Within a mean-field microkinetic model on optB88-vdW//rev-vdW-DF2 (worse than guessing on published processes), the RuAl film grown by thermal ALD from successive RuCl₄, AlCl₃ and H₂ exposures, in that order, on Al-terminated RuAl(100) (doses: 10 Pa for 2 s then 100 Pa for 10 s then 100 Pa for 10 s, with 5 s purges) (remark: this model missed its lab check; growth from the precursor alone may be false; unlimited, CVD-like growth from an endless supply of gas, off the film's composition) is found to have a net growth per cycle of aluminum at a deposition temperature of 300 °C of 0.00 atoms/nm².